cubic In$_{2}$O$_{3}$, zinc on the indium site (Zn$_{\mathrm{In}}$), charge 0, spin 1/2, on the In site with 6 O at a mean 2.19 Å, about C2 symmetry, nucleus: In with 6 O at 2.12 to 2.42 Å, 2.42 Å from the atom with the most spin, mean of 2 alike by DFT-HSE06 (remark: a lower, rearranged state exists; the isotropic part lacks core polarization) => ¹¹⁵In isotropic hyperfine constant -161 MHz, axial component of the ¹¹⁵In hyperfine tensor, (A∥ − a$_{iso}$)/2 1.99 MHz
InGaZnO$_{4}$ (space group P2/m), tin–fluorine defect pair (Sn$_{\mathrm{Ga}}$–F$_{\mathrm{i}}$), Ga and Zn ordered in rows, charge +1, spin 1/2, about Cs symmetry, nucleus: In with 6 O at 2.16 to 2.26 Å, 5.15 Å from the atom with the most spin by DFT-HSE06 (remark: the isotropic part lacks core polarization) => ¹¹⁵In isotropic hyperfine constant -8.47 MHz, axial component of the ¹¹⁵In hyperfine tensor, (A∥ − a$_{iso}$)/2 0.10 MHz